DFT results

gas-phase dissociative ionization e⁻ + ZrCl3(SMe) → ZrCl3 + SMe⁺ + 2 e⁻ by CCSD(T)//ωB97X-D3(BJ) (remark: not checked against measurements) -> thermochemical threshold Eth(0 K) 12.82 eV
hydroxylated m-ZrO2(-111) with 4.5 × 10¹⁴ bridging OH/cm², reaction O-H* + HfCp2Cl2 → O-Hf(C5H5)Cl2* + CpH (HfCp2Cl2 = dichlorobis(cyclopentadienyl)hafnium), cell footprint 1.33 nm² by HSE06-D3(BJ)//r2SCAN+rVV10 (remark: r2SCAN+rVV10 missed its lab check on barriers; a higher saddle may lie on the way; a lower path may exist; includes a rearrangement of the surface; other bonds change too) -> Ea from the adsorbed state 1.15 eV
third transition state in the aqueous cleavage of the Si-Si bond of SiH3-SiH3 (a cluster model of silicon) by water (helped by ethylenediamine), 3 further explicit waters, etchant at 1 mol/L, associative path; at this point: H transfer by B3LYP-D4/C-PCM -> Si(central)–Si(leaving) bond length 6.026 Å, magnitude of the imaginary wavenumber 511 1/cm
MgO in the rock-salt structure, (111) film at 0% biaxial strain, space group Fm-3m, pseudocubic axes a ≤ b ≤ c, single domain at 0 K and fixed strain by r2SCAN+rVV10 with PBEsol's Born charges and ε∞ (remark: not checked against measurements; r2SCAN+rVV10 misses the rise in permittivity seen in real (Be,Mg)O films) -> directionally averaged static relative permittivity εr 9.46, static dielectric constant perpendicular to the film 9.45, static κ along the a axis 9.46, b-axis static dielectric constant 9.46, static permittivity parallel to the c axis 9.46
single gas-phase pair of neutral He and Ru atoms, lowest-lying state found, rV(r)/(Z_1Z_2) in atomic units by scalar-relativistic r2SCAN (remark: not checked against measurements) -> screening function at an interatomic distance of 2.2 Å 0.000483, screening function at an interatomic distance of 2.4 Å 0.000334, screening function at an interatomic distance of 2.6 Å 0.000231, screening function at an interatomic distance of 2.8 Å 0.000157, screening function at an interatomic distance of 3 Å 0.000105
aqueous conversion of [Ga(N2H5)(OH)(H2O)4]³⁺ (octahedral, singlet, ligand bound by 1 amine N, protonated at amine N) to [Ga(N2H4)(H2O)5]³⁺ (octahedral, singlet, ligand bound by 1 amine N), balanced by liquid water; ligand, in any protonation state: hydrazine by ωB97M-V/SMD//B3LYP-D4 with no outer waters (remark: not checked against measurements) -> standard Gibbs energy change at 25 °C 5.0 kJ mol⁻¹
bare TiN(100) versus amorphous SiO2 with 4.1 OH per nm², initial uptake of MoO2Br2 after the inhibitor bis(dimethylamino)dimethylsilane (100 Pa; a full layer wherever it stays), precursor at 10 Pa by transition-state theory on r2SCAN+rVV10 (no better than guessing on published processes) (remark: this method missed its lab check on sticking probabilities; first steps on ideal surfaces, not a film's selectivity; one patch of a glass that a learned potential made; the slab has a lower form; this approach missed its lab check on selectivity) -> log10(rate on TiN(100) / rate on SiO2) at 250 °C 4.5
single gas-phase pair of neutral Ag and La atoms, lowest-lying state found, measured from the free-atom dissociation limit by scalar-relativistic r2SCAN (remark: not checked against measurements; r2SCAN's free La atom has a configuration that isn't the lowest in CCSD(T)) -> interatomic potential at 1.8 Å 7.309 eV, interatomic potential at 2 Å 2.362 eV, interatomic potential at 2.2 Å 0.029 eV, interatomic potential at 2.4 Å -1.149 eV
indium gallium zinc oxide (space group R3m, No. 160), Hf dopant on an In site (Hf_In), ordered model, q = +1, n_def = 1×10²⁰ cm⁻³, T = 300 K, BTE-RTA without phonon-carrier scattering by HSE06 (partly with r2SCAN force constants) + T-matrix and Boltzmann transport (remark: the same calculation in r2SCAN missed its lab check on dopants that give free carriers; the defect's scattering is probably a little low; the real, disordered material conducts heat much less well) -> frequency at which the cumulative κL reaches 50% of its total 1.7 THz, phonon mean free path Λ corresponding to a normalized cumulative thermal conductivity of 50% 190 nm
a free-standing (100) film of 6 cation layers cut from polar orthorhombic (Pca21) Hf0.5Zr0.5O2, polar axis c, Hf and Zr in alternate planes, 1×2 cell, bare, doped with 1 La for Hf and 1 interstitial H per 51 Å² cell, dopants in the middle layers by one-shot HSE06 on r2SCAN+rVV10 orbitals and geometries (remark: not checked against measurements) -> solution energy relative to hexagonal La2O3, H2O and monoclinic HfO2 0.619 eV per La
CoSi2(111) (bare, Si-Co-Si termination), F atom (bonded to Si of the surface) of reacted WF6 (split into F5W (on Co and Si) and F (on Si)), θ = 0.91 nm⁻² by RPBE ΔSCF on r2SCAN+rVV10 geometries (remark: not checked against measurements; other products may be lower) -> BE(F 1s) + Φ(adsorbate-free surface) − BE(F 1s, F bonded to W in WF6 gas) -3.61 eV
w-InN with a 180° domain wall on (11-20), armchair inversion domain wall, biaxial strain of +4% normal to the polar axis by r2SCAN+rVV10 (remark: not checked against measurements; one structure has almost no gap) -> domain wall energy 197.6 mJ/m², areal energy barrier for rigid domain-wall motion by one step 120.0 mJ/m²
germanium, substitutional Fe (Fe_Ge), overall spin moment 2 μB when the defect charge is 0, 3 μB when it is -1, metastable arrangement when it is -1 by HSE06 (remark: the spin is unsure; may be a broken-symmetry spin state; depends on the cell's size) -> transition level ε(0/−) measured from the VBM 0.15 eV, transition level ε(0/−) measured down from the CBM 0.65 eV; vs measured: Ge (Fd-3m): defect level above the valence band = 0.47 eV (for Fe, acceptor, upper of two levels), defect level below the conduction band = 0.27 eV (for Fe, acceptor)
quartz (silica) (space group P3221, No. 154), F–vacancy complex (F_O–V_Si), charge -2, spin 1/2, about C1 symmetry, nucleus: F with 1 Si at 1.57 Å, part of the defect, 2.68 Å from the atom with the most spin by r2SCAN on HSE06 geometries (remark: HSE06, which gave the structure, may spread the hole too far) -> net spin within the atom's Voronoi cell -0.002 electrons
Ta-doped (10-13)[1-210] symmetric tilt GB in hcp Ru, replacing Ru at the most open boundary site, coverage of one solute atom per 0.67 nm² by r²SCAN (remark: this method missed its lab check) -> solute binding energy relative to a substitutional site in bulk Ru, negative if bound -0.58 eV
rutile SnO2 (space group P42/mnm), interstitial Cu, in the lowest form on its migration path by PBEsol (remark: not checked against measurements) -> charge-state +2 relaxation volume, Fermi level pinned to the valence band edge 8.7 Å3, relaxation volume in charge state +2 with the Fermi level at the conduction band minimum 25.9 Å3
zinc sulfide (space group F-43m, No. 216), shear displacement of 1/2[1-10] across the (111) slip plane, on the shuffle plane, electron density ne = 10×10²⁰ /cm³ (free carriers) by LDA on r2SCAN geometries (remark: not checked against measurements) -> unstable stacking energy, atoms relaxed laterally as well as along the fault normal 655 mJ/m²
wurtzite GaN (space group P63mc), vacancy of Ga next to interstitial H, charge +1, spin 3/2, about Cs symmetry, nucleus: N with 4 Ga at 1.94 to 1.96 Å, 2.99 Å from the atom with the most spin, mean of 4 alike by HSE06 (remark: a state with opposed spins is lower; the ground state is unsure) -> nitrogen-14 hyperfine interaction tensor eigenvalue closest to zero 0.63 MHz, principal component of A(¹⁴N) with the second-largest magnitude 0.65 MHz, largest-magnitude principal value of the ¹⁴N hyperfine tensor 3.13 MHz, core-polarization contribution to the ¹⁴N isotropic hyperfine coupling constant -0.78 MHz
the gas-phase dissociation CuCl(NCMe)⁺ → CuCl⁺ + MeCN, NCMe: acetonitrile by ωB97M-V//ωB97X-D3(BJ) (remark: not checked against measurements; unsure, as CCSD(T) disagrees; the double hybrid and the other functionals disagree) -> ΔE_diss(0 K) 3.02 eV
an isolated pair of neutral Li and W atoms, lowest electronic state found, classical scattering by the repulsive part of the potential, by centre-of-mass energy by scalar-relativistic PBE0 (remark: not checked against measurements) -> σm at 100 eV 2.10 Å², σm at 300 eV 1.14 Å², σm at 1000 eV 0.516 Å², σm at 3000 eV 0.218 Å²
Hf2Si2O5N2 (amorphous), reaction Si-O + H2O → Si-OH + H-O of one molecule with one Si-O bond, lowest located in a site search for this bond type by PBE0-D3(BJ) on r2SCAN+rVV10 geometries (remark: the same calculation in r2SCAN+rVV10 missed its lab check on reaction energies; a learned potential made the glass; the search is unsure in glasses with a metal; includes a lasting rearrangement of the glass) -> ΔrE relative to the infinitely separated molecule and glass, negative if exoergic -1.15 eV
surface decomposition of Pt(CH2)* to Pt* + CH2* over Pt(111) by harmonic transition-state theory on r2SCAN+rVV10//rev-vdW-DF2 (remark: the same calculation in rev-vdW-DF2 missed its lab check on barriers) -> base-10 logarithm of the forward reaction rate constant in s⁻¹ at 200 °C 4.6, base-10 logarithm of the forward reaction rate constant in s⁻¹ at 300 °C 6.1, base-10 logarithm of the forward reaction rate constant in s⁻¹ at 400 °C 7.1, log10 of the reverse rate constant in s⁻¹ at 300 °C, per site at unit coverages 8.5
a-HfO2 (6.7 OH/nm²), reaction O-H* + HfCp2Cl2 → O-Hf(C5H5)2Cl* + HCl (HfCp2Cl2 = dichlorobis(cyclopentadienyl)hafnium) at a full inhibitor layer of butanethiol (bound by BuSH + OH* → C4H9S* + H2O; 3.3 per nm²), 1.19 nm² supercell, gas pressure 10 Pa by transition-state theory on rev-vdW-DF2//r2SCAN+rVV10 (remark: not checked against measurements; a surface atom is drawn up, over an unknown barrier; from a constrained structure, not a true saddle; one patch of a glass that a learned potential made; the products lie above the transition state; the top may be a constrained point on the way into the layer; with estimated vibrations) -> lg(r_net / s⁻¹) per site, competing pathways excluded, T = 150 °C -15.0, lg(r_net / s⁻¹) per site, competing pathways excluded, T = 250 °C -12.6, lg(r_net / s⁻¹) per site, competing pathways excluded, T = 350 °C -11.0
the gas-phase ion-pair formation e⁻ + BMe(OMe)2 → BMe(OMe)⁺ + OCH3⁻ + e⁻ by r2SCAN-D4//ωB97X-D3(BJ) (remark: not checked against measurements) -> thermochemical threshold Eth(0 K) 9.86 eV